First-principles data

| Compound | Space group | Method | Nearest neighbours (N–H) [Å] | Nearest neighbours (B–H) [Å] | Nearest neighbours (Ba–H) [Å] |
|---|---|---|---|---|---|
| Ba(NH$_{3}$)$_{2}$(BH$_{4}$)$_{2}$ | Pnc2 | r²SCAN+rVV10 | 1.02 | 1.22 | 2.76 |